compound, space group, system, theory, remark, result
CNTi2, I41/amd, "one B atom captured by the C monovacancy, 6-fold Ti-coordinated B, relative to the defect-free host, chemical potentials of α-rhombohedral B and pure C", PBEsol on rescaled r2SCAN geometries, not checked against measurements, solution energy (without zero-point energy) 0.90 eV
TiSi, Pnma, Ga on Si's site, optB86b-vdW on r2SCAN geometries, not checked against measurements, solution energy (against bulk Ga and bulk Si) 0.58 eV
interstitial Ni in OSG (SiCOH) (a quarter of bridging linkages CH2), -, "charge -1, Fermi level at the gap centre, ⟨lowest-energy site⟩ averaged over the simulation cells", HSE06 on r2SCAN geometries, not checked against measurements; the glass is a bond-switching model, solution energy (against a free Ni atom) 0.21 eV
interstitial Co in amorphous Sc2O3, -, "charge +2, Fermi level at the gap centre, ⟨lowest-energy site⟩ averaged over the simulation cells", PBEsol on r2SCAN geometries, not checked against measurements; a learned potential made the glass, solution energy (against bulk Co) 1.66 eV; solution energy (against a free Co atom) -4.16 eV
Nb (niobium), Im-3m, "one fluorine atom captured by a single vacancy, F coordination: 5 Nb, incl. E_f(vacancy), F source: F2 gas", DFT (r2SCAN), not checked against measurements, solution energy (without zero-point energy) -1.12 eV; solution energy (with zero-point energy) -1.11 eV
MoSi2 (molybdenum disilicide), I4/mmm, "one P atom captured by the Si monovacancy, P with 5 Mo and 9 Si neighbors, including Si vacancy formation, chemical potentials from gaseous P2 for P and the pure element for Si", RPBE on rescaled r2SCAN geometries, not checked against measurements; vacancy energies converge slowly with the cell's size in this crystal, solution energy (without zero-point energy) -0.34 eV; solution energy (with zero-point energy from r2SCAN) -0.31 eV
Co (cobalt), Fm-3m, "one bromine atom captured by a single vacancy, ferromagnetic, Br with 12 Co neighbors, vacancy formation included, Br referenced to gas-phase Br2", r2SCAN on rescaled RPBE geometries, not checked against measurements; this functional tends to overestimate metals' moments, solution energy (without zero-point energy) 3.55 eV; solution energy (with zero-point energy from RPBE) 3.55 eV
glassy MgAl2O4, -, "one triplet O2 molecule, deepest energy well in a single cell, centered 1.63 Å from the closest atom of the undisturbed matrix, with a closest contact of 2.37 Å between O and Mg", r2SCAN on r2SCAN+rVV10 geometries, not checked against measurements; a learned potential made the glass; bonds of the glass change; the search can miss sites where the gas takes an electron or reacts, "solution energy (from the free gas, negative if bound) 0.95 eV"
WSi2 (tungsten disilicide), I4/mmm, Si-site Os, PBEsol on r2SCAN geometries, not checked against measurements; may not be converged with the cell's size, solution energy (against bulk Os and bulk Si) 3.87 eV
RhSi (rhodium silicide), Pnma, "Rh-site Cu, element-rich limits at μi = μi(pure element) or where a vacancy formation energy reaches zero, other compounds neglected", DFT (r2SCAN), not checked against measurements, "solution energy (Rh-rich, Cu from bulk Cu) 1.66 eV; solution energy (Si-rich, Cu from bulk Cu) -0.03 eV"
WC (tungsten carbide), P-6m2, Pd interstitial defect, optB86b-vdW on r2SCAN geometries, not checked against measurements, solution energy (against bulk Pd) 11.29 eV
interstitial Mo in amorphous Sc2O3, -, "charge +4, Fermi level at the gap centre, ⟨lowest-energy site⟩ averaged over the simulation cells", r2SCAN+rVV10 on r2SCAN geometries, not checked against measurements; a learned potential made the glass, solution energy (against bulk Mo) -0.98 eV; solution energy (against a free Mo atom) -6.97 eV
Ti2AlC, P63/mmc, Sn on Al's site, PBEsol on r2SCAN geometries, not checked against measurements, solution energy (against bulk Sn and bulk Al) -0.63 eV
interstitial In in amorphous W4N, -, "seeded in the largest open-volume sites and relaxed, site-averaged", DFT (r2SCAN), "not checked against measurements; a learned potential made the glass; an estimate, as the glass settled further at some sites", solution energy (against bulk In) 1.71 eV
Pd2Si (palladium silicide), P-62m, "Si-site Bi, lowest-energy inequivalent site", DFT (r2SCAN), not checked against measurements, solution energy (against bulk Bi and bulk Si) 1.68 eV
TaC (tantalum carbide), Fm-3m, "Ta-site Os, element-rich limits at μi = μi(pure element) or where a vacancy formation energy reaches zero, other compounds neglected", DFT (r2SCAN), not checked against measurements, "solution energy (Ta-rich, Os from bulk Os) 3.08 eV; solution energy (C-rich, Os from bulk Os) 2.45 eV"